Calculated properties

Calculations on PH* on Si-terminated CoSi<sub>2</sub>(111) with rev-vdW-DF2 yield a net QTAIM charge on the adsorbate of -0.54 e, a change in work function due to adsorption of one adsorbate per 1.12 nm² of -0.15 eV and a highest harmonic vibrational frequency of the adsorbate of 2226 1/cm.